Crystal	Case	Functional	Remark	d_min(Hf_molecule–O_surface) [angstrom]	d_min(N_molecule–Si_surface) [angstrom]	Maximum relative elongation of the molecule's Hf–N bonds on adsorption [%]	sum of the Bader net atomic charges over the adsorbed molecule [e]
methylated amorphous SiO2 (a model of SiOCH), with 2.8 Si-CH3 and 1.4 OH per nm²	tetrakis(dimethylamido)hafnium adsorbed, 1.45 nm² cell	r2SCAN+rVV10	one patch of a glass that a learned potential made; the slab may have a lower form	2.18	1.95	14	0.03